Calculated properties

* (101) face of alpha-cristobalite SiO₂ carrying 4.9 hydroxyls per square nanometre as single silanols, O atom (in a molecule with no bond to the surface; bonded to C; accepting 2 H bonds from O) of intact adsorbed benzaldehyde, surface coverage 0.61 nm⁻²: PBEsol ΔSCF on r2SCAN+rVV10 geometries (remark: not checked against measurements) core-level O 1s binding-energy shift (relative to O bonded to C in gaseous benzaldehyde) 0.53 eV